DFT results

Formula; Space group; Theory; Mean distance from the Rb site to its 9 nearest neighbours [Å]
RbAuTeSe2; C2/c; GGA-PBEsol; 3.600